Computed values

| formula | space group | case | theory | remark | result |
|---|---|---|---|---|---|
| skutterudite Co₂Ge₃S₃ | - | point defect V_Ge, Wyckoff site 18f, x = 0.01, y = 0.84, z = 0.34, optimal growth conditions for forming this defect | r2SCAN with HSE06 band edges | further charges may be stable | formation energy with the Fermi level at midgap 1.17 eV |
| Pr3SbO7 | Cmcm | (001) surface, ending in 2 O over PrSb, from the bulk band edges | hybrid DFT (HSE06) | 4f levels left out | electron affinity χ 2.0 eV |
| KGaH4 | Pnma | Sr on K's site, in equilibrium with the phases into which the crystal would decompose | r2SCAN with HSE06 band edges | - | formation energy with the Fermi level at midgap -0.14 eV |
| orthorhombic AlO₆Y₃ | #36 | point defect Mg_Al | r2SCAN with HSE06 band edges | further charges may be stable | emission linewidth at 300 K for electron capture by the 0 charge state 0.78 eV |